Computed values

crystal  system  method  remark  forward activation barrier starting from the adsorbed reactant [eV]  ΔETS (relative to the separated reactants) [eV]  reverse activation barrier relative to an intermediate [eV]
zinc-blende ZnS(110) with one H2S per top-layer Zn, one third dissociated into SH and H  etch step *Zn + *SH + HCl(g) + H2O(g) → *Zn-Cl + H2O(g) + H2S(g) (HCl turning SH into H2S, with H2O as the proton's relay), 1.22 nm² surface cell  r2SCAN+rVV10  not checked against measurements; the reference surface relaxed to a lower form  0.62  -0.37  0.08